Simulation summary

* trigonal LiCaScF6 (P3): PET-MAD-S 1.6 (machine-learned potential) bulk modulus 95 GPa
* monoclinic Ga2Al2BiSb3 (C2): PET-MAD-S 1.6 (machine-learned potential) bulk modulus 48 GPa
* hexagonal AgV4GaC2 (P-6m2): DFT (PBEsol) bulk modulus 184 GPa
* monoclinic Hf2SnPtS8 (C2/m): DFT (PBEsol) bulk modulus 41 GPa
* orthorhombic FeZn2 (Cmcm): DFT (PBEsol) bulk modulus 128 GPa
* Ba2SrB2O6 (R-3m): DFT (PBEsol) bulk modulus 83 GPa
* tetragonal Ca3Ga2O6 (I4/mmm): DFT (PBEsol) bulk modulus 135 GPa
* hexagonal TiHfCAs (P-6m2): PET-OMat-S (machine-learned potential) bulk modulus 166 GPa
* orthorhombic SrPbHf2S6 (Imm2): r2SCAN meta-GGA bulk modulus 80 GPa
* tetragonal HfNbMo2 (P4/mmm): PET-OMAD-S (machine-learned potential) bulk modulus 165 GPa
* SrYZn (I4/mmm): PET-OMAD-S (machine-learned potential) bulk modulus 30 GPa
* tetragonal Cu5NiSn2 (I4/mmm): DFT (PBEsol) bulk modulus 142 GPa
* tetragonal MoAl (P4/nmm): DFT (PBEsol) bulk modulus 177 GPa
* monoclinic Hf2TiS3Se2Te (Cm): rVV10 bulk modulus 34 GPa
* tetragonal K6S2Se (I4/mmm): PET-OMat-S (machine-learned potential) bulk modulus 17 GPa
* cubic Ba2TiTaO6 (Fm-3m): MACE-MPA-0 (machine-learned potential) bulk modulus 154 GPa
* trigonal CdZn5S5Se (P3m1): Stillinger-Weber (force field) bulk modulus 81 GPa
* cubic MgHfZn2 (Fm-3m): MACE-MPA-0 (machine-learned potential) bulk modulus 83 GPa
* monoclinic Zn6Te5Se (Cm): Stillinger-Weber (force field) bulk modulus 60 GPa
* monoclinic MgSn2HgSe4 (P2/m): DFT (PBEsol) bulk modulus 61 GPa
* tetragonal K2AlInTe4 (I-42m): DFT-LDA bulk modulus 24 GPa
* Ti3Pt2Al (P4/mmm): HSE06 hybrid DFT bulk modulus 175 GPa
* orthorhombic La2Ag3Si (Pmm2): r2SCAN meta-GGA (remark: doubtful: it relaxed to a cell whose proportions differ from the given one's by over 8%) bulk modulus 66 GPa
* Tl4InP3S3 (Pmm2): DFT (PBEsol) bulk modulus 30 GPa